DFT results

crystal & symmetry & system & functional & remark & result \\
\hline
β-Ga$_{2}$O$_{3}$ & - & nitrogen substitutional on oxygen next to a missing gallium atom ($\mathrm{N_{O}}$–$\mathrm{v_{Ga}}$), Ga site with 4 O neighbours at a mean 1.84 Å and O site with 3 Ga neighbours at a mean 1.87 Å, magnetic moment 0 μ_B at q = +2 and 1 μ_B at q = +1 & HSE & one charge is never the lowest (negative U); the same atoms are lower as another defect; it has rearranged away from the named sites; such values missed their lab check & energy released on relaxing charge state +2 from the equilibrium geometry of charge state +1 to its own 1.65 eV; S$_{HR}$ in charge state +2, from the geometry of charge state +1 40; effective phonon energy ħΩ in charge state +2, along the +2/+1 configuration coordinate 37 meV; energy released on relaxing charge state +1 from the equilibrium geometry of charge state +2 to its own 1.60 eV; S$_{HR}$ in charge state +1, from the geometry of charge state +2 37; effective phonon energy ħΩ in charge state +1, along the +2/+1 configuration coordinate 39 meV \\
c-Si & - & substitutional sulfur next to substitutional selenium ($\mathrm{S_{Si}}$–$\mathrm{Se_{Si}}$), total magnetic moment 0 μB for q = +2 and 1 μB for q = +1 & DD-r2SCAN & such values missed their lab check & energy released on relaxing charge state +2 from the equilibrium geometry of charge state +1 to its own 0.02 eV; S$_{HR}$ in charge state +2, from the geometry of charge state +1 1.0; effective phonon energy ħΩ in charge state +2, along the +2/+1 configuration coordinate 24 meV; energy released on relaxing charge state +1 from the equilibrium geometry of charge state +2 to its own 0.02 eV; S$_{HR}$ in charge state +1, from the geometry of charge state +2 0.99; effective phonon energy ħΩ in charge state +1, along the +2/+1 configuration coordinate 24 meV \\
wurtzite ZnO & P6$_{3}$mc, hexagonal & nickel substitutional on zinc ($\mathrm{Ni_{Zn}}$), total magnetic moment 3 μB for q = +1 and 2 μB for q = 0 & DD-r2SCAN & such values missed their lab check & energy released on relaxing charge state +1 from the equilibrium geometry of charge state 0 to its own 0.96 eV; S$_{HR}$ in charge state +1, from the geometry of charge state 0 17; effective phonon energy ħΩ in charge state +1, along the +1/0 configuration coordinate 54 meV; energy released on relaxing charge state 0 from the equilibrium geometry of charge state +1 to its own 1.01 eV; S$_{HR}$ in charge state 0, from the geometry of charge state +1 19; effective phonon energy ħΩ in charge state 0, along the +1/0 configuration coordinate 50 meV \\
HfZrO4 & Pc & Sc on Hf's site next to a vacancy of O, on the O site with 2 Hf + 2 Zr neighbours at a mean 2.19 Å, net spin 1 μB at charge -2 and 0 μB at charge -3, in a metastable form at charge -3 & HISS & the pair isn't bound at some charges; such values missed their lab check & energy released on relaxing charge state -2 from the equilibrium geometry of charge state -3 to its own 0.80 eV; S$_{HR}$ in charge state -2, from the geometry of charge state -3 18; effective phonon energy ħΩ in charge state -2, along the -2/-3 configuration coordinate 35 meV; energy released on relaxing charge state -3 from the equilibrium geometry of charge state -2 to its own 0.71 eV; S$_{HR}$ in charge state -3, from the geometry of charge state -2 16; effective phonon energy ħΩ in charge state -3, along the -2/-3 configuration coordinate 34 meV \\
rutile (TiO$_{2}$) & - & copper substitutional on titanium ($\mathrm{Cu_{Ti}}$), total magnetic moment 4 μB for q = +1 and 3 μB for q = 0 & DD-r2SCAN & the same atoms are lower as another defect; depends on the cell's size; from an extrapolated curve; such values missed their lab check & energy released on relaxing charge state +1 from the equilibrium geometry of charge state 0 to its own 1.12 eV; S$_{HR}$ in charge state +1, from the geometry of charge state 0 33 \\
wurtzite BeO & P6$_{3}$mc, hexagonal & missing beryllium atom ($\mathrm{v_{Be}}$), total magnetic moment 1 μB for q = -1 and 0 μB for q = -2 & HISS & such values missed their lab check & energy released on relaxing charge state -1 from the equilibrium geometry of charge state -2 to its own 1.36 eV; S$_{HR}$ in charge state -1, from the geometry of charge state -2 13; effective phonon energy ħΩ in charge state -1, along the -1/-2 configuration coordinate 98 meV; energy released on relaxing charge state -2 from the equilibrium geometry of charge state -1 to its own 1.54 eV; S$_{HR}$ in charge state -2, from the geometry of charge state -1 13; effective phonon energy ħΩ in charge state -2, along the -1/-2 configuration coordinate 112 meV \\
InGaZnO$_{4}$ & P2/m, monoclinic & lithium substitutional on zinc next to a lithium substitutional on zinc ($\mathrm{Li_{Zn}}$–$\mathrm{Li_{Zn}}$), ordered cation arrangement, net magnetization 1 μB (q = -1), 0 μB (q = -2) & r²SCAN & the pair isn't bound at some charges; from an extrapolated curve; such values missed their lab check & energy released on relaxing charge state -1 from the equilibrium geometry of charge state -2 to its own 1.00 eV; S$_{HR}$ in charge state -1, from the geometry of charge state -2 41 \\
ZnTe & F-43m, cubic & missing tellurium atom ($\mathrm{v_{Te}}$), total magnetic moment 1 μB for q = +1 and 0 μB for q = 0 & HSE & one charge is never the lowest (negative U); from an extrapolated curve; such values missed their lab check & energy released on relaxing charge state +1 from the equilibrium geometry of charge state 0 to its own 0.76 eV \\
4H-SiC & - & aluminum substitutional on carbon ($\mathrm{Al_{C}}$), at a cubic (k) C lattice site, total spin moment 0 μB in the +5 charge state and 1 μB in the +4 charge state & r²SCAN & it has rearranged away from the named sites; an unsure charge correction; one charge would lose its carrier to a band; such values missed their lab check & energy released on relaxing charge state +5 from the equilibrium geometry of charge state +4 to its own 0.40 eV; S$_{HR}$ in charge state +5, from the geometry of charge state +4 7.0; effective phonon energy ħΩ in charge state +5, along the +5/+4 configuration coordinate 49 meV; energy released on relaxing charge state +4 from the equilibrium geometry of charge state +5 to its own 0.41 eV; S$_{HR}$ in charge state +4, from the geometry of charge state +5 7.1; effective phonon energy ħΩ in charge state +4, along the +5/+4 configuration coordinate 50 meV \\
wurtzite AlN & P6$_{3}$mc, hexagonal & phosphorus substitutional on nitrogen ($\mathrm{P_{N}}$), total magnetic moment 0 μB for q = +4 and 1 μB for q = +3 & r²SCAN & it has rearranged away from the named sites; the same atoms are lower as another defect; an unsure charge correction; one charge would lose its carrier to a band; from an extrapolated curve; such values missed their lab check & energy released on relaxing charge state +4 from the equilibrium geometry of charge state +3 to its own 0.91 eV \\
rhombohedral perovskite LaAlO$_{3}$ & - & cobalt substitutional on aluminum ($\mathrm{Co_{Al}}$), total magnetic moment 2 μB for q = 0 and 3 μB for q = -1, metastable configuration at q = 0 & HISS & a lower electronic state was found; such values missed their lab check & energy released on relaxing charge state 0 from the equilibrium geometry of charge state -1 to its own 1.31 eV; S$_{HR}$ in charge state 0, from the geometry of charge state -1 22; effective phonon energy ħΩ in charge state 0, along the 0/-1 configuration coordinate 54 meV; energy released on relaxing charge state -1 from the equilibrium geometry of charge state 0 to its own 1.38 eV; S$_{HR}$ in charge state -1, from the geometry of charge state 0 24; effective phonon energy ħΩ in charge state -1, along the 0/-1 configuration coordinate 54 meV \\
rutile SnO2 & P42/mnm & C on O's site, net spin 1 μB at charge +5 and 0 μB at charge +4, in a metastable form at charge +5 & DD-r2SCAN & it has rearranged away from the named sites; one charge is never the lowest (negative U); the same atoms are lower as another defect; a lower electronic state was found; an unsure charge correction; such values missed their lab check & energy released on relaxing charge state +5 from the equilibrium geometry of charge state +4 to its own 1.88 eV; S$_{HR}$ in charge state +5, from the geometry of charge state +4 68; effective phonon energy ħΩ in charge state +5, along the +5/+4 configuration coordinate 25 meV; energy released on relaxing charge state +4 from the equilibrium geometry of charge state +5 to its own 1.50 eV; S$_{HR}$ in charge state +4, from the geometry of charge state +5 42; effective phonon energy ħΩ in charge state +4, along the +5/+4 configuration coordinate 32 meV \\
zinc blende GaAs & F-43m, cubic & oxygen substitutional on arsenic next to the hydrogen interstitial ($\mathrm{O_{As}}$–$\mathrm{H_{i}}$), total magnetic moment 1 μB for q = +1 and 0 μB for q = 0, metastable configuration at q = 0 & DD-r2SCAN & one charge is never the lowest (negative U); it has rearranged away from the named sites; from an extrapolated curve; such values missed their lab check & energy released on relaxing charge state +1 from the equilibrium geometry of charge state 0 to its own 0.86 eV \\
hexagonal La$_{2}$O$_{3}$ & - & fluorine substitutional on oxygen ($\mathrm{F_{O}}$), 6-coordinate O site, mean O–La bond length 2.73 Å, spin-only moments 1 μB (charge 0) and 0 μB (charge -1), charge -1 in a higher-lying local minimum & r²SCAN & one charge would lose its carrier to a band; such values missed their lab check & energy released on relaxing charge state 0 from the equilibrium geometry of charge state -1 to its own 0.53 eV; S$_{HR}$ in charge state 0, from the geometry of charge state -1 15; effective phonon energy ħΩ in charge state 0, along the 0/-1 configuration coordinate 23 meV; effective phonon energy ħΩ in charge state -1, along the 0/-1 configuration coordinate 19 meV \\
low quartz (SiO$_{2}$) & - & carbon substitutional on silicon next to the hydrogen interstitial ($\mathrm{C_{Si}}$–$\mathrm{H_{i}}$), total magnetic moment 0 μB for q = +1 and 1 μB for q = 0, metastable configuration at q = +1 & HSE & it has rearranged away from the named sites; one charge is never the lowest (negative U); such values missed their lab check & energy released on relaxing charge state +1 from the equilibrium geometry of charge state 0 to its own 2.75 eV; energy released on relaxing charge state 0 from the equilibrium geometry of charge state +1 to its own 2.04 eV \\
wurtzite GaN & P6$_{3}$mc, hexagonal & magnesium substitutional on gallium next to a missing gallium atom ($\mathrm{Mg_{Ga}}$–$\mathrm{v_{Ga}}$), total magnetic moment 2 μB for q = -2 and 1 μB for q = -3 & HISS & the pair isn't bound at some charges; such values missed their lab check & energy released on relaxing charge state -2 from the equilibrium geometry of charge state -3 to its own 0.71 eV; S$_{HR}$ in charge state -2, from the geometry of charge state -3 16; effective phonon energy ħΩ in charge state -2, along the -2/-3 configuration coordinate 38 meV; energy released on relaxing charge state -3 from the equilibrium geometry of charge state -2 to its own 0.75 eV; S$_{HR}$ in charge state -3, from the geometry of charge state -2 16; effective phonon energy ħΩ in charge state -3, along the -2/-3 configuration coordinate 41 meV \\
cubic Sc$_{2}$O$_{3}$ & - & hydrogen interstitial ($\mathrm{H_{i}}$), total magnetic moment 1 μB for q = 0 and 0 μB for q = -1 & r²SCAN & one charge is never the lowest (negative U); such values missed their lab check & energy released on relaxing charge state 0 from the equilibrium geometry of charge state -1 to its own 1.23 eV; S$_{HR}$ in charge state 0, from the geometry of charge state -1 27; effective phonon energy ħΩ in charge state 0, along the 0/-1 configuration coordinate 40 meV; energy released on relaxing charge state -1 from the equilibrium geometry of charge state 0 to its own 1.48 eV; S$_{HR}$ in charge state -1, from the geometry of charge state 0 30; effective phonon energy ħΩ in charge state -1, along the 0/-1 configuration coordinate 44 meV \\
m-HfO$_{2}$ & - & carbon substitutional on oxygen next to a silicon substitutional on hafnium ($\mathrm{C_{O}}$–$\mathrm{Si_{Hf}}$), at the O site with 4 Hf neighbors (average distance 2.20 Å), spin moment 0 μB in the 0 charge state and 1 μB in the -1 charge state & r²SCAN & it has rearranged away from the named sites; one charge is never the lowest (negative U); a lower electronic state was found; such values missed their lab check & energy released on relaxing charge state 0 from the equilibrium geometry of charge state -1 to its own 1.82 eV \\
monoclinic ZrO2 & P21/c & Pd on Zr's site, net spin 1 μB at charge -1 and 0 μB at charge -2, in a metastable form at charge -2 & HISS & a lower electronic state was found; such values missed their lab check & energy released on relaxing charge state -1 from the equilibrium geometry of charge state -2 to its own 1.13 eV; S$_{HR}$ in charge state -1, from the geometry of charge state -2 23; effective phonon energy ħΩ in charge state -1, along the -1/-2 configuration coordinate 42 meV; energy released on relaxing charge state -2 from the equilibrium geometry of charge state -1 to its own 1.17 eV; S$_{HR}$ in charge state -2, from the geometry of charge state -1 26; effective phonon energy ħΩ in charge state -2, along the -1/-2 configuration coordinate 39 meV \\
beta-Si$_{3}$N$_{4}$ & - & carbon substitutional on nitrogen next to a missing nitrogen atom ($\mathrm{C_{N}}$–$\mathrm{v_{N}}$), N sites with 3 Si ligands, mean bond length 1.74 Å, and 3 Si ligands, mean bond length 1.74 Å, net spin moment 1 μB when the charge is -1 and 0 μB when it is -2, metastable geometry at charge -1 & r²SCAN & the pair isn't bound at some charges; such values missed their lab check & energy released on relaxing charge state -1 from the equilibrium geometry of charge state -2 to its own 0.90 eV; S$_{HR}$ in charge state -1, from the geometry of charge state -2 17; effective phonon energy ħΩ in charge state -1, along the -1/-2 configuration coordinate 45 meV; energy released on relaxing charge state -2 from the equilibrium geometry of charge state -1 to its own 0.95 eV; S$_{HR}$ in charge state -2, from the geometry of charge state -1 16; effective phonon energy ħΩ in charge state -2, along the -1/-2 configuration coordinate 51 meV \\
zinc blende AlAs & F-43m, cubic & oxygen substitutional on arsenic ($\mathrm{O_{As}}$), total magnetic moment 1 μB for q = 0 and 0 μB for q = -1 & HSE & such values missed their lab check & energy released on relaxing charge state 0 from the equilibrium geometry of charge state -1 to its own 0.89 eV; energy released on relaxing charge state -1 from the equilibrium geometry of charge state 0 to its own 0.66 eV \\
cubic BAs & F-43m & interstitial Au & r2SCAN with HSE06 band edges & a lower state may be missing; a charge may not be stable; unreliable, as a larger cell changes the relaxation energy greatly & Franck–Condon shift for hole capture at charge 0 0.33 eV; average phonon energy ⟨ħω⟩ for hole trapping at a defect of charge 0 24 meV \\
zircon (ZrSiO$_{4}$) & - & missing zirconium atom ($\mathrm{v_{Zr}}$), total magnetic moment 0 μB for q = -2 and 1 μB for q = -3 & r²SCAN & a lower electronic state was found; one charge is never the lowest (negative U); such values missed their lab check & energy released on relaxing charge state -2 from the equilibrium geometry of charge state -3 to its own 0.99 eV; energy released on relaxing charge state -3 from the equilibrium geometry of charge state -2 to its own 4.28 eV \\
theta-Al$_{2}$O$_{3}$ & - & fluorine substitutional on oxygen ($\mathrm{F_{O}}$), 3-coordinate O site, mean O–Al bond length 1.79 Å, spin-only moments 1 μB (charge 0) and 0 μB (charge -1), charge -1 in a higher-lying local minimum & HSE & one charge is never the lowest (negative U); such values missed their lab check & energy released on relaxing charge state 0 from the equilibrium geometry of charge state -1 to its own 1.91 eV; S$_{HR}$ in charge state 0, from the geometry of charge state -1 43; effective phonon energy ħΩ in charge state 0, along the 0/-1 configuration coordinate 39 meV; energy released on relaxing charge state -1 from the equilibrium geometry of charge state 0 to its own 1.52 eV; S$_{HR}$ in charge state -1, from the geometry of charge state 0 32; effective phonon energy ħΩ in charge state -1, along the 0/-1 configuration coordinate 41 meV \\